Calculated properties

A film, in (100) orientation, of MgAg3 (roughly 8 Å in thickness, outermost Mg sites occupied by Zn) was studied in PBEsol (remark: doubtful), where its near-Fermi-level density of states (DOS, window half-width ≈ 0.2 eV) equals 0.341 states/eV per atom.